DFT results

Calculations on Li4BaSb2 (space group R-3m) (lattice fixed to that of Li4BaAs2) with PBEsol yield an average nearest-neighbor distance of 2.728 Å and an avg. NN distance at the Sb site (7 neighbors) of 2.702 Å. Calculations on MgV2S4 (space group C2/m) with r2SCAN (remark: doubtful: a missing or small moment may come from starting with too little spin, or none; without LO-TO splitting) yield a highest phonon wavenumber at q = 0 (without LO–TO splitting) of 449 cm-1. Calculations on Ga3AlP2As2 (space group P3m1) (+2.4% uniaxial strain along [1-100]) with r²SCAN50 yield a calculated VBM–CBM gap of 3.84 eV. With PBEsol, we obtain for CdHfN2 (space group I41/amd) an elastic stiffness c13 of 136.0 GPa, an elastic stiffness c33 of 193.4 GPa, an elastic stiffness c44 of 100.7 GPa, a Poisson's ratio νH in the Hill approximation of 0.291, a speed of sound (longitudinal, polycrystalline) of 5.400 km/s and a polycrystalline transverse sound velocity of 2.929 km/s.